Task: estimate the r2SCAN+rVV10 result for the reaction MoCp2H2 → MoH(C5H5)2* + H* (opening one of the surface's Si-Si bonds; MoCp2H2 = bis(cyclopentadienyl)dihydridomolybdenum) on Si(100)-(2×1):H with one H per dimer atom (slab cell with a surface area of 1.18 nm²) (remark: this method missed its lab check on barriers).
Answer: barrier height measured from the adsorbed state 1.54 eV and transition-state level, with the zero of energy at the separated reactants 1.04 eV

Q: What does HSE06-D3(BJ)//r2SCAN+rVV10 give for the reaction C3H7O* + H* → iPrOH at a full inhibitor layer of isopropanol (bound by iPrOH + OH* → C3H7O* + H2O; 5.0 per nm²) on amorphous HfO2 with 6.7 OH per nm² (1.19 nm² cell) (remark: r2SCAN+rVV10 missed its lab check on layers' densities and losses; one patch of a glass that a learned potential made)?
A: The barrier height is 0.57 eV, the energy change of reaction, with the products still adsorbed is 0.18 eV, the overall reaction energy to the desorbed, non-interacting products is 1.14 eV and the E_des of the gaseous product is 0.96 eV.

Task: estimate the optB88-vdW//r2SCAN+rVV10 result for the reaction aniline → NHPh* + H* (by N-H scission, opening one of the surface's Si-O bonds) on methylated amorphous SiO2 (a model of SiOCH), with 2.8 Si-CH3 and 1.4 OH per nm² (1.45 nm² cell) (remark: r2SCAN+rVV10 missed its lab check on barriers; one patch of a glass that a learned potential made; the slab may have a lower form).
Answer: barrier height measured from the adsorbed state 1.60 eV and transition-state level, with the zero of energy at the separated reactants 0.48 eV

Q: What does HSE06-D3(BJ)//r2SCAN+rVV10 with a ωB97M-V cluster correction give for the etch step (*Ge)GeF3 + H2O(g) → *GeH + GeF3(OH)(g) (H2O breaking the last Ge-Ge back bond; once the site has reacted with 2 HF) on H-terminated Ge(100)-(2×1) (one H per dimer atom) (1.28 nm² slab model) (remark: r2SCAN+rVV10 missed its lab check on barriers)?
A: The barrier height ΔE‡ above the adsorbed pre-reaction complex is 2.47 eV and the transition-state energy minus the sum of the isolated reactant energies is 2.16 eV.